Calculated properties

Q: What does diode avalanche simulation with ionisation coefficients from HSE06-matched PBE bands and PBE phonons give for Al2Ga2As3Sb with a thickness of 1.12 µm and a doping concentration of 1 × 10¹⁵ cm⁻³?
A: The reverse breakdown voltage VBR is 37.6 V.

Task: estimate the r2SCAN meta-GGA result for Ta5Ni6Sn6 [P31].
Answer: E_f -0.23 eV per atom

Task: estimate the r²SCAN+rVV10 result for BS3Tl3 [R3m].
Answer: E_f -0.48 eV per atom

Q: What does r2SCAN meta-GGA give for GeO6Rb2Te [R3]?
A: The magnetic moment per atom is 0.00 μB/atom.

Task: estimate the HSE06 hybrid DFT result for Pb(AsF6)F3 [P-1].
Answer: calculated minimum direct band gap 3.14 eV

Q: What does VASP (PBEsol with hybrid band edges) give for a crystal of CuBr with lithium doping of 10^19.4 per cm³, thermally annealed at 200 °C following 200 °C growth at anion share 1 under hydrogen at 10^−3 bar (remark: hydrogen from H2 or its compound with the anion, whichever gives it the lower chemical potential; a lower limit)?
A: The common logarithm of the solubility per cubic centimeter is 21.50.

Task: estimate the VASP (mBJ) result for AlIn3Sb4 at −2% strain.
Answer: coefficient of radiative recombination (B) 1.03 10⁻¹⁰ cm³/s, log10 of the phononless electron Auger coefficient -29.33 cm⁶/s, log10 of the direct hhe Auger coefficient -29.09 cm⁶/s and valley offset ΔE from Γ to the lower of X and L 0.209 eV

Task: estimate the VASP (PBE) with frozen cores result for W-4Os (strain ε = 0).
Answer: G 156 GPa, tetragonal shear modulus C′ 163 GPa and Peierls–Nabarro stress 1.00 GPa

Task: estimate the r²SCAN+rVV10 result for Ba2Bi2O5 [P21/c].
Answer: cell volume per atom 18.3 Å³ per atom

Task: estimate the DFT code (r²SCAN) result for Ge, doped with 10^20.35 cm⁻³ Ga, grown at 900 °C with 10^−2.5 bar of hydrogen.
Answer: log10 p (cm^-3) 20.35 and EA − EV 0.00847 eV

Task: estimate the r2SCAN meta-GGA result for baddeleyite-type scandium oxide fluoride (100).
Answer: ionization energy 7.67 eV

Task: estimate the r2SCAN meta-GGA result for sodium hexafluorohafnate(IV) [P-1].
Answer: E_hull (compound itself excluded from the hull) 8 meV atom⁻¹